First-principles data

[r2SCAN meta-GGA] ordered Sr1.75Ca0.25Ni (space group P1): ΔHf = 0.0 eV/atom
[sX-LDA] F6Pb2Sr(001) (space group Immm), t_film = 6.2 Å: computed energy gap = 5.2 eV
[r2SCAN meta-GGA] Sr3Pt4Ge2 (space group C2/m): density of states N(E) averaged over approximately EF ± 0.4 eV = 0.404 states/eV per atom
[r2SCAN meta-GGA] Nb2MoCN2 (space group P3m1), Hf substituting for Nb (next to 3 C and 3 N), 1 in 8: unit-cell parameter a = 2.949 Å, c lattice constant = 8.611 Å, mean dopant–neighbour distance over the 6 closest atoms = 2.290 Å, ΔV_atom/V_atom = 0.800 %
[BEEF-vdW] ordered ZnSe0.25Te0.75 (space group Cm): average electron effective mass = 0.08 m0
[HSE06 hybrid DFT] Cu3Ni4Zn(100) (space group I4/mmm), t_film = 7.9 Å (remark: doubtful): density of states N(E) averaged over approximately EF ± 0.2 eV = 0.403 states/eV per atom
[TM] Ca2HfIr3 (space group P6_3/mmc): density of states N(E) averaged over approximately EF ± 0.4 eV = 0.632 states/eV per atom
[rMS-RPBEl] C2MoTi (space group R-3m), lead-on-molybdenum substitution, 1-in-7 replacement: density of states N(E) averaged over approximately EF ± 0.4 eV = 0.323 states/eV per atom
[HISS+SOC] Cu2InGaSe2Te2 (space group C2), (100) surface, 5.9 Å film: computed minimum direct band gap = 1.940 eV
[GGA-PBEsol] CNaNpO5 (space group Pmn2_1), neutral oxygen self-interstitial, 32-atom supercell, referenced to the pure elements: energy of formation = -0.8 eV
[M06-SX] CdGa2Se2Te2 (space group C2), neutral tellurium vacancy, 35 atoms per supercell (remark: doubtful: the step to a band edge, which was taken from another method's bands, may not hold here): computed max. energy gap near EF = 2.042 eV, computed energy separation between the highest filled and lowest empty states = 2.042 eV
[MS2] SnPb2TeO4Br2 (space group Amm2): average electron effective mass = 0.32 m0